Computed values

Formula & Space group & System & Method & Net magnetic moment [μB/atom] \\
\hline
Nb$_2$TiVO$_8$ & Cmmm & (100)-oriented surface, 9.9 Å film & HSE06 hybrid DFT & 0.25 \\